{"formula": "Si dangling-bond defect of the Si_2O≡Si type near the interface of HfO₂ on Si(001)", "case": "0.4 Å into the Si from interface 1, the upper (001) face of Si against HfO2, total charge 0, reaction: Si-H + H′2 → Si-H′ + HH′", "xc": "RPBE", "remark": "one path at one site in one model; the same calculation in HSE06 missed its lab check", "activation energy of the forward reaction [eV]": 1.96}
{"formula": "an O vacancy near the interface of HfO2/SiO2 on Si(110)", "case": "0.1 Å into the amorphous HfO2 from interface 2, the first interface of SiO2 with HfO2, total charge +1, reaction: H in the O vacancy → the vacancy + H on a nearby anion", "xc": "r²SCAN", "remark": "one path at one site in one model; an end point may not be fully relaxed; not checked against measurements", "activation energy of the forward reaction [eV]": 3.48}